First-principles data

Crystal  Case  Functional  Remark  Result
wz-AlN:Mg,Ta with 16.7% Mg and 8.33% Ta as percentages of all cation sites  (0001)-oriented film at -3% biaxial strain, single Al36Mg8Ta4N48 special quasirandom structure, monodomain  DFT (LDA)  not checked against measurements  33 component of the piezoelectric stress tensor e 1.27 C m⁻²; 31 component of the piezoelectric stress tensor e -0.77 C m⁻²; 15 component of the piezoelectric stress tensor e -0.54 C m⁻²; e31,f -1.21 C m⁻²
single Mo adatom on the Ru(0001) surface alloy with 25 at.% Ag in the outermost layer  -  DFT-PBEsol  the added element's arrangement is assumed  shortest adatom–Ru bond length at the saddle point of the hop with the lowest activation energy 2.11 Å; Δz from the clean surface's topmost atom, at the saddle point of the hop with the lowest activation energy 1.45 Å; q_Bader(TS), lowest-barrier hop 0.50 e; abs(μ_spin) on the adatom (Hirshfeld, easiest-hop saddle) 0.00 μB
AlN(0001) with every outermost Al atom capped, 75% by NH2 and 25% by NH3  reaction N-H* + Ru(C6H6)(chd) → N-Ru(C6H6)(chd·H)* (Ru(C6H6)(chd) = (benzene)(1,3-cyclohexadiene)ruthenium), at a gas pressure of 10 Pa, in a 1.00 nm² simulation cell  transition-state theory on HSE06-D3(BJ)//r2SCAN+rVV10  r2SCAN+rVV10 missed its lab check on sticking probabilities; a lower path may exist; includes a surface proton's move; the polar slab has an unscreened field; the product can fall back, so it assumes a further step that takes 1 s  lg(r_net / s⁻¹) per site, competing pathways excluded, T = 150 °C -24.7; lg(r_net / s⁻¹) per site, competing pathways excluded, T = 250 °C -22.9; lg(r_net / s⁻¹) per site, competing pathways excluded, T = 350 °C -21.6; lg(r_net / s⁻¹) per site, competing pathways excluded, T = 450 °C -20.7
the reaction CH3O* → HCHO* + H* on Sc/Si-terminated ScSi(010) (axes c < a < b)  -  RPBE//rev-vdW-DF2  -  activation barrier relative to the adsorbed reactant 1.40 eV
ethylenediamine-promoted Si–O bond hydrolysis of the SiO2 cluster model Si(OH)2F-OSi(OH)3 in water  3 additional explicit H₂O, etchant at 1 mol L⁻¹, associative reaction path  ωB97M-V/SMD//B3LYP-D4  this method missed its lab check  reactant-complex free energy at 25 °C, referenced to the free reactants -16.2 kJ/mol; ΔG‡(TS1) vs. separated reactants (Si–O formation + H transfer, 25 °C) 19.7 kJ/mol; free energy of the adduct intermediate relative to the isolated reactants at 25 °C -11.4 kJ/mol; ΔG(TS2, Si–O cleavage + H transfer) vs. separated reactants at 25 °C 21.2 kJ/mol; G_rel of the product complex (25 °C, reference: infinitely separated reactants) -1.4 kJ/mol
gas-phase reaction Cu(iPr-amd) → CuH + CH3CH(CH3)NC(CH3)NC(CH3)CH3  iPr-amd: N,N'-diisopropylacetamidinate  optB88-vdW//PBE0-D3(BJ)  not checked against measurements  molar reaction enthalpy at 298 K 104.2 kJ/mol
amorphous InGaZnO4 quenched at 3 K/ps  Zn atom (bonded to 4 O; to 5 O without the defect; 3.26 Å from the defect) at interstitial H (charge -1; as H on metal; nearest metals Zn at 1.7 Å, Ga at 1.8 Å, Ga at 3.0 Å, Zn at 3.3 Å and Ga at 3.3 Å)  DFT-r2SCAN  such values missed their lab check; a learned potential made the glass; usually not the lowest form at this charge; includes a lasting rearrangement of the glass  ⁶⁷Zn NQCC (C_Q) 21.3 MHz; asymmetry η_Q of the quadrupole coupling tensor 0.78
polar orthorhombic (Pca21) HfO2 with Ti on 6.25% of the cation sites  stress-free, one quasi-random Hf30Ti2O64 cell  DFT (LDA)  not checked against measurements  VRH bulk modulus 231 GPa; Hill shear modulus, G_H 118 GPa